sulvanite-type copper niobium sulfide by r2SCAN+rVV10, averaged at 300 K -> direction-averaged hole mass 0.95 m_0
Si3H (P-3m1) by an independent-particle absorption spectrum (r2SCAN+D3, shifted to HSE06's gap) (remark: by direct transitions alone, 1.73 eV above the indirect gap) -> photon energy at which the absorption coefficient reaches 1 μm⁻¹ 3.16 eV
orthorhombic Ta3N4 (Amm2) by DFT (r2SCAN) -> volume per atom 10.4 Å^3/atom
Hg2Sb4O5Br4 (P21/c) by an independent-particle absorption spectrum (r2SCAN, shifted to HSE06's gap) -> Δn at 589 nm 0.319, n(589 nm) 2.27, calculated absorption onset relative to the band gap 0.22 eV